First-principles data

HfZrO4 in P-4m2 was studied in DFT-r2SCAN, where its ε_STH − ε_VBM equals 2.46 eV and its E_ST (hole) equals 0.705 eV.

Within DFT-r2SCAN, YAB (YAl3(BO3)4) in No. 155 is found to have an ε_STH − ε_VBM of 2.44 eV and an E_ST (hole) of 0.997 eV.